CdHg7S3Te5 (P1), neutral S vacancy (site 2 of 3), 32-atom cell, from the pure elements
functional: TM
remark: doubtful: it includes the strain energy of another functional's geometry
defect formation energy: 0.71 eV

KNaCd₂Sb₂ (P3̄m1, no. 164), cesium-for-potassium substitution, 1 in 4
functional: DFT (PBEsol)
substitution energy: -0.10 eV

Cu₁₀In₅B₅As₂S₁₈ (P1, no. 1), middle pair
functional: DFT (r2SCAN)
lattice constant a: 9.643 Å
lattice constant b: 9.797 Å
lattice constant c: 9.828 Å
shortest distance between the two As atoms: 3.655 Å

AcCuTeO₆ (P312, no. 149), neutral oxygen vacancy, 27-atom cell, from the pure elements
functional: DFT (r2SCAN)
remark: doubtful: two programs disagree under PBEsol
defect formation energy: 2.33 eV

Ba₂RhAuN (P4/mmm, no. 123)
functional: DFT (PBEsol)
bulk modulus: 69 GPa

In₄Ga₃P₃As₄ (Cm, no. 8), tin-for-indium substitution (next to 3 As and 1 P), 1 in 12
functional: PET-OMat-S (machine-learned potential)
substitution energy: 0.42 eV

Cs₂TlTiCl₆ (R3̄, no. 148), neutral native thallium interstitial, 30-atom cell
functional: TASK
net spin moment of the cell: 4 μB
largest spin moment on one atom: 1.429 μB

Nb2CSb (R-3m), (11-20) surface, 8.2 Å film
functional: r²SCAN+SOC
calculated band gap: 0.00 eV

RuCo₂Ni (P4/mmm, no. 123)
functional: HISS
remark: doubtful: the cell isn't fully relaxed
density of states within about 0.4 eV of the Fermi level: 0.290 states/eV per atom
spin polarisation near the Fermi level: -35.97 %
largest spin moment on one atom: 2.161 μB

Zr₅RuFe₄ (P4/mmm, no. 123)
functional: MS0
net moment: 0.00 μB per atom

Sc₃Ir₂Sn (P4/mmm, no. 123), (110)-oriented surface, 8.8 Å film
functional: r²SCAN+D3(BJ)-ATM
density of states within about 0.2 eV of the Fermi level: 0.605 states/eV per atom

LaMn₃Ge₂ (P6₃/mmc, no. 194)
functional: DFT (r2SCAN)
net moment: 1.80 μB per atom

K3PtH5 (P4/mbm), Au substituting for Pt, 1 in 4
functional: DFT (r2SCAN)
calculated widest gap near the Fermi level: 2.726 eV
calculated gap between filled and empty levels: 0.332 eV

Fr3KBrCl3 (Amm2)
functional: hybrid DFT (HSE06)
calculated band gap: 5.23 eV

TaRh₃ (R3̄m, no. 166), (0001)-oriented surface, 11.0 Å film
functional: DFT (r2SCAN)
work function: 4.90 eV

Ta₂Nb₄CN₅ (C2/m, no. 12), (100)-oriented surface, 5.6 Å film
functional: DFT (r2SCAN)
calculated band gap: 0.00 eV